Within HSE06, a defect pair of a Ti-for-Si substitution and H at an interstitial site (Ti_Si–H_i) in 4H-SiC (4H polytype, charge 0, spin 1/2, on the quasi-cubic site of Si, about Cs symmetry, nucleus: Si with 4 C at 1.84 to 1.93 Å, 2.83 Å from the atom with the most spin) (remark: this charge is never the stable one; the isotropic part lacks core polarization) is found to have an isotropic ²⁹Si hyperfine coupling a of -44.5 MHz and an axial ²⁹Si hyperfine coupling b (A∥ = a + 2b) of -1.23 MHz.
Be on a lattice site (Be_Si) in c-Si (charge -1, spin 1/2, about Cs symmetry, nucleus: Si with 4 Si at 2.36 to 2.37 Å, 5.8 Å from the atom with the most spin) was studied in r2SCAN on HSE06 geometries (remark: probably depends on the cell's size; the isotropic part lacks core polarization), where its isotropic ²⁹Si hyperfine coupling a equals -10.7 MHz and its axial ²⁹Si hyperfine coupling b (A∥ = a + 2b) equals -3.89 MHz.
Within r2SCAN on HSE06 geometries, a defect pair of a C-for-O substitution and Li at an interstitial site (C_O–Li_i) in α-quartz SiO2 [P3221, trigonal] (charge 0, spin 1/2, about C1 symmetry, nucleus: Si with 3 O at 1.61 to 1.63 Å and 1 C at 1.83 Å, 1.83 Å from the atom with the most spin) (remark: the isotropic part lacks core polarization) is found to have an isotropic ²⁹Si hyperfine coupling a of 44.9 MHz and an axial ²⁹Si hyperfine coupling b (A∥ = a + 2b) of -1.52 MHz.
A Pd-for-Si substitution (Pd_Si) in zincblende Si0.5Ge0.5 (an ordered alloy, charge +1, spin 1/2, about C3v symmetry, nucleus: Si with 4 Ge at 2.40 Å, 10.02 Å from the atom with the most spin, mean of 3 alike) was studied in DD-PBE0 on HSE06 geometries (remark: sensitive to the k-mesh; rough, as it's sensitive to the k-mesh; the isotropic part lacks core polarization), where its isotropic ²⁹Si hyperfine coupling a equals -2.95 MHz and its axial ²⁹Si hyperfine coupling b (A∥ = a + 2b) equals -1.19 MHz.